crystal  symmetry  case  theory  result
D022 Al3Ta  -  Hg on the Al site (site 1 of 2), sublattice concentration 1/27  r²SCAN  DOS within ~0.4 eV of EF 0.190 states/eV per atom
IrCa4  I41/amd, tetragonal  -  GGA-PBEsol  compression modulus 30 GPa